Task: estimate the r2SCAN+D3(BJ) result for tetragonal Sn₅MgO₆ (space group P4mm, #99) ((001) biaxial strain, ε = -1.5%).
Answer: energy relative to the unstrained cell 5.154 meV/atom and mean in-plane stress, positive in tension -3.059 GPa

Q: What does SevenNet-0 (machine-learned potential) give for an ultrathin sheet of Mo₃WSSe₇ (-1% in-plane biaxial strain)?
A: The energy relative to the unstrained cell is 2.709 meV/atom and the mean in-plane stress, positive in tension is -1.406 N/m.

Q: What does GGA-PBE give for cubic perovskite CsCdF3 (space group Pm-3m) (+3% biaxial strain in the (111) plane)?
A: The energy relative to the unstrained cell is 8.204 meV/atom and the mean in-plane stress, positive in tension is 2.295 GPa.

Task: estimate the SevenNet-l3i5 (machine-learned potential) result for R-niobia (+1.5% strain applied along the [010] axis).
Answer: energy relative to the unstrained cell 1.941 meV/atom and uniaxial stress, positive in tension 2.860 GPa

Q: What does MACE-MPA-0 (machine-learned potential) give for wurtzite magnesium telluride ([0001] axis strained by +2.4%, remaining dimensions unchanged)?
A: The energy relative to the unstrained cell is 3.889 meV/atom and the uniaxial stress, positive in tension is 1.489 GPa.

Q: What does EAM (force field) give for orthorhombic Mo₂Ti (space group Fmmm, #69) (+1% strain applied along the [010] axis)?
A: The energy relative to the unstrained cell is 1.288 meV/atom and the uniaxial stress, positive in tension is 2.551 GPa.

Q: What does GGA-PBEsol give for tetragonal Au₂NaKRb₄O₂ (space group P4/mmm, #123) ((001) biaxial strain, ε = -3%)?
A: The energy relative to the unstrained cell is 8.676 meV/atom and the mean in-plane stress, positive in tension is -1.589 GPa.

Q: What does PBE+D3(BJ) give for trigonal MoSSe (space group P-3m1, #164) (+3% strain applied along the [0001] axis)?
A: The energy relative to the unstrained cell is 2.424 meV/atom and the uniaxial stress, positive in tension is 1.471 GPa.